Calculated properties

compound & space group & case & functional & result \\
\hline
Sc$_{3}$C$_{2}$ & R-3m & external pressure of 5 GPa & DFT-r2SCAN & lattice constant a 3.321 Å; lattice constant c 24.93 Å; density 3.324 g/cm³; mean distance to the nearest neighbour 2.223 Å \\
elpasolite Cs2NaYBr6 & Fm-3m & - & DFT (LDA) & electron effective mass 1.00 electron masses \\